DFT results

Q: What does r²SCAN+D4 give for 2H-WTe2 (space group P63/mmc)?
A: The net magnetization is 0.00 μB per atom.

Task: estimate the GGA-PBE result for Er₃Cu₄Si₄ (space group No. 71) (remark: 4f moments left out).
Answer: net magnetization 0.00 μB per atom

Task: estimate the r²SCAN+U result for K₂GeV₃O₁₀ (space group No. 33) (remark: the magnetic order is undecided).
Answer: net magnetization 0.00 μB per atom

Task: estimate the r²SCAN result for Mn3CrPN5 (space group P21).
Answer: net magnetization 0.20 μB per atom